## magnesium zinc oxide Mg2ZnO3 (P-3m1), ε_[0001] = -3.6%, uniaxial
SevenNet-l3i5+D3(BJ) (machine-learned potential) results
strain energy per atom: 9.508 meV atom⁻¹
σ (uniaxial, tension positive): -8.764 GPa

## ordered Sn0.5Si0.5O2 (Pc), (001) plane strained biaxially by +1.5%
r2SCAN results
strain energy per atom: 0.268 meV atom⁻¹
average of the two in-plane principal stresses (tension taken as positive): 0.437 GPa